First-principles data

orthorhombic CaZrO3 (Pnma) by r²SCAN+rVV10 → calculated band gap 4.58 eV
Li2MnGeO4 (Pmn21) by r²SCAN+U → calculated band gap 3.00 eV
La6BO6N3 (Cmcm) by HSE → calculated band gap 2.02 eV
CuHg2AlS4 (copper mercury aluminum sulfide) (I-4) by an optimally tuned hybrid with spin-orbit coupling → calculated band gap 1.51 eV